| Compound | Symmetry | Method | Result |
|---|---|---|---|
| Li2TiTeO6 | P-31c, trigonal | r2SCAN | net magnetic moment μ 0.00 μB per atom |
| PbZr3Si4O16 | P-4m2, tetragonal | r2SCAN+rVV10 | static dielectric constant ε_0 12.2 |
| lithium nickel fluoride (LiNiF4) | C2/m, monoclinic | r2SCAN | atomic volume 10.0 Å³ per atom |
| ZnSb2F12 | R-3, rhombohedral | r2SCAN+rVV10 | calculated density 4.64 g/cc; formation energy with respect to competing phases -37 meV atom⁻¹; E_coh per atom 3.72 eV/atom |